Calculated properties

Task: estimate the r²SCAN+rVV10 result for an orthorhombic (Pca2_1) Hf₀.₅Zr₀.₅O₂(001) ferroelectric capacitor with Ti-terminated TiN(111) electrodes at zero bias (8 cation planes thick, ordered alloy, rock-salt TiN strained to fit the film, abrupt single-domain model, polarization counted from cubic fluorite, polarized from bottom to top, with one added H atom between cation planes 3 and 4 from the bottom, one per 79 Å², neutral cell) (remark: not checked against measurements; the film became distorted at an interface).
Answer: uncorrected E_form of the added H (reference H₂, 0 K) 1.99 eV, excess Bader electron count due to the defect, summed over the bottom electrode's own atoms 0.05, ΔN_e (Bader, defect to top electrode's own atoms) 0.01 and Bader charge of the added H 0.59 e